Crystal, Case, Theory, Remark, Attacked-P Bader charge [e], Partial charge on the double bond's oxygen from Bader analysis [e], QTAIM charge of the molecule's attacking H atom [e], Bader charge on the transferred H atom [e]
B- and P-doped silica glass with B:P:Si = 3:2:14 (simulated as Si28B6P4O75), "reaction P=O + H2 → P(H)-OH of one molecule with one P=O bond, at one 1.45 Å bond picked for a low product, with the attacked P bonded to 4 O, and the double bond's O to 1 P, with the molecule beside it, before it reacts", r2SCAN+rVV10, the glass is a bond-switching model, 3.74, -1.45, -0.01, 0.01